When an O atom (in C4FeO4; bonded to C; O-C 1.15 Å; one of 2 alike) of the adsorbed product of the step Fe(CO)5 → Fe(CO)4* + CO on silanol-terminated SiO2 (α-cristobalite, (101) face) with 4.9 single ≡Si–OH sites per nm² (0.61 nm⁻² coverage) is calculated with PBEsol ΔSCF on r2SCAN+rVV10 geometries (remark: its lab check passed, but had no case like this; the product may have lower forms; less sure, as electrons probably drifted into a level that the hole pulls down), the BE(O 1s) relative to E_vac of the surface prior to adsorption (single-line experimental calibration) is 538.59 eV and the O 1s BE shift from the substrate signal is 0.65 eV.